Compound & Symmetry & System & Functional & Result \\
\hline
Co3AgCu3 & No. 8 & - & v2-sregTM & computed bandgap 0.00 eV \\
(101) CaPb surface & No. 123 & film 11.2 angstroms in thickness & DFT (r2SCAN) & surface energy per unit area 0.58 J m⁻² \\